{"formula": "rhombohedral Ba2NbO6Tl", "sg": "R-3", "case": "uniaxial strain ∥ [0001]: +1.6%", "xc": "hybrid DFT (HSE06)", "remark": "doubtful", "orientationally averaged effective hole mass (harmonic average) [m0]": 0.670}
{"formula": "rhombohedral CrMg3O6", "sg": "R3", "xc": "TASK", "orientationally averaged effective hole mass (harmonic average) [m0]": 1.790}
{"formula": "Cu2TiS2Te", "sg": "Imm2", "xc": "WC", "orientationally averaged effective hole mass (harmonic average) [m0]": 0.564}
{"formula": "BeZn4Se2Te3", "sg": "R3m", "xc": "DFT (r2SCAN)", "orientationally averaged effective hole mass (harmonic average) [m0]": 0.316}